DFT results

According to r2SCAN+rVV10//rev-vdW-DF2, the reaction HCOOH* → HCO* + OH* on Ir(211) precovered with 1.6 hfac per nm² (1.82 nm² cell, hfac: hexafluoroacetylacetonate) (remark: the same calculation in rev-vdW-DF2 missed its lab check on clean surfaces' barriers; the barrier may be too high, as the path starts above the reactants' lowest state; the clean surface's cell may differ in width) has a transition-state destabilisation relative to the clean surface, both energies referenced to the gas (positive = less stable) of 0.12 eV. At the rev-vdW-DF2 level, Re_5 on single-layer MoS2 (not reacted with the substrate) (remark: the same calculation in r2SCAN+rVV10 missed its lab check) shows a relative energy of the upright or heaped isomer with respect to the flat-lying isomer of -2.30 eV. According to rev-vdW-DF2, AlI3 adsorption on Al-terminated θ-phase CuAl2(001) bearing 2.2 preadsorbed acetylacetonate ligands per nm² (1.83 nm² cell, acac: acetylacetonate) (remark: this method missed its lab check on clean surfaces; the layer rearranges into a higher form than its reference, and a lower one may exist; the layer has a lower arrangement that the search missed) has an adsorption energy ΔE_ads (exothermic negative) of -1.34 eV. At the PBEsol on HSE06 geometries level, Ge on Si's site next to vanadium (V, which isn't a vacancy) on Si's site in 4H-SiC (P63mc) (4H polytype, charge 0, spin 1/2, on the hexagonal site of Si and the quasi-cubic site of Si, about Cs symmetry) shows a sum of C atomic spin populations of 0.00 electrons, a sum of Ge atomic spin populations of 0.00 electrons, a sum of Si atomic spin populations of 0.10 electrons and a sum of V atomic spin populations of 0.90 electrons. At the r2SCAN+rVV10 level, the reaction In(CH3)3(g) + H* → In(CH3)2* + CH4(g) (exchange with a surface group; the molecule's C atom bonds to the surface group's H atom, and the rest of the molecule stays on the surface) at a surface N atom on H-covered InN(000-1) (H on three top atoms in four, 1.30 nm² cell) shows a zero-point correction to Ea from the adsorbed state of -0.14 eV, a ΔZPE of the transition state relative to the separated reactants of -0.10 eV, a zero-point energy correction to the adsorption energy before reaction of 0.04 eV and a zero-point energy correction to the reaction energy from the separated reactants to the separated products of 0.00 eV. According to r2SCAN+rVV10//rev-vdW-DF2, the dissociation of adsorbed SiHI into adsorbed SiH and I on the Si/Ti-terminated Ti5Si3(0001) surface (remark: not checked against measurements; run without spin, with rev-vdW-DF2's change with spin added; the program warned about an electronic state) has a ΔE of reaction with adsorbates at infinite separation of -1.12 eV. According to r2SCAN ΔSCF on r2SCAN+rVV10 geometries, an O atom (in C3H9O5Si; bonded to O and C) of the adsorbed product of the step O-SiMe(OMe)2* + O3 → O-Si(OMe)2(OOOMe)* (earlier: SiMe(OMe)3 binds at O-H and loses OMe as MeOH) on α-cristobalite SiO2(101) with 4.9 single silanols per nm² (coverage 0.61 per nm²) (remark: its lab check passed, but had no case like this; the product may have lower forms; less sure, as electrons probably drifted into a level that the hole pulls down) has a BE(O 1s) relative to E_vac of the surface prior to adsorption (single-line experimental calibration) of 540.01 eV, a ΔBE(O 1s) vs. the substrate peak of 2.04 eV and an O 1s core-level shift from the substrate line (final-state part only) of -0.09 eV. At the r2SCAN+rVV10 level, antipolar orthorhombic (Pbca) Hf0.5Zr0.5O2 with Se on 3.12% of the anion sites (fully relaxed Hf16Zr16O62Se2 supercell, one special quasi-random structure) shows an effective CN of Hf of 6.6, a mean bond distance of Hf to its bonded neighbours of 2.141 Å, an effective CN of Zr of 6.6, a mean bond distance of Zr to its bonded neighbours of 2.156 Å, an effective CN of O of 3.4 and a mean bond distance of O to its bonded neighbours of 2.145 Å. At the r2SCAN molecular dynamics level, a primary knock-on aluminum atom in AlF3 (176-atom α-AlF3 supercell at 0 K, 6-fold F-coordinated recoil atom, v ∥ [1 -0.81 -0.19 0.09], 38° to the nearest bond, b = 1.0 Å for the F atom 3.4 Å ahead) shows a max. KE of any other atom (E_PKA = 35.7 eV) of 6.3 eV, a max. KE of any other atom (E_PKA = 39.1 eV) of 6.5 eV and a max. KE of any other atom (E_PKA = 42.8 eV) of 6.8 eV. According to rev-vdW-DF2, Al(CH3)2Cl* → Al(CH3)2* + Cl* on a NiAl(110) slab (Al/Ni-terminated) with a preadsorbed EtCp coverage of 3.0 nm⁻² (in-plane cell area 1.64 nm²) (remark: this method missed its lab check on clean surfaces' barriers; getting through the layer probably has a higher barrier) has a transition-state energy relative to the gas-phase reactant of 0.18 eV. According to RPBE//rev-vdW-DF2, the Si2H6* → 2 SiH3* step on Mo(321) bearing an adlayer of 3.6 N(CH3)2/nm² (in-plane cell area 1.11 nm²) (remark: an adsorbed state may be short-lived; the layer rearranges into a higher form than its reference, and a lower one may exist; getting through the layer probably has a higher barrier; only an estimate, as no saddle converged) has a reverse barrier height, Eb,rev, from products at infinite separation on the surface of 3.25 eV. At the r2SCAN ΔSCF on r2SCAN+rVV10 geometries level, a surface Zr atom (bonded to 6 O, and to O of the adsorbate; 1.3 Å below the adsorbate-free surface's top heavy atom) beside intact adsorbed H2O on bare m-ZrO2(-111) surface (coverage 0.75 × 10¹⁴ cm⁻²) (remark: its lab check passed, but had no case like this; at best metastable, as a reacted form is lower; less sure for a transition metal in a compound) shows a ΔBE(Zr 3d5/2) vs. the substrate peak of 0.08 eV, an initial-state contribution to the Zr 3d5/2 core-level shift relative to the substrate peak of -0.04 eV and a Zr 3d5/2 core-level shift from the substrate line (final-state part only) of 0.12 eV.